compound & space group & case & theory & lowest optical phonon at the zone centre (negative if imaginary) [cm⁻¹] \\
\hline
rock-salt TiN & Fm-3m & +1.5% biaxial strain in the (001) plane, other dimensions held & GFN1-xTB (tight binding) & 246.0 \\
Si3H & - & sheet, +2% biaxial strain in its plane & PET-MAD-S 1.6 (machine-learned potential) & 70.68 \\
Al1 Lu1 O3 & R32 & at the lattice parameters of ScAlO$_3$ & r²SCAN & 140.1 \\
InGa3TeSe3 & P3m1 & +0.75% biaxial strain in the (0001) plane & r2SCAN+rVV10 & 17.84 \\
Cd1 Mg1 S1 Se1 & R3m & -1.2% strain applied along the [0001] axis & GGA-PBEsol & 45.66 \\
NiAs-type ScTe & - & - & GGA-PBEsol & 120.0 \\
Hg2 S1 Se1 & P-4m2 & at the lattice parameters of Cd$_2$SSe & GGA-PBEsol & 12.49 \\
Mg2 Se3 Sn1 & Immm & - & r²SCAN & 63.03 \\
Mn1 O6 Rb1 V1 & Imma & - & DFT-LDA & -466.1 \\
C5 Hf3 Nb2 & R-3m & - & MACE-MPA-0 (machine-learned potential) & 89.11 \\
Ag1 O6 Sc1 V2 & P4/mmm & - & PET-OMat-S (machine-learned potential) & -234.0 \\
C1 N2 Nb2 Ta1 & C2/m & - & MACE-MPA-0 (machine-learned potential) & -101.2 \\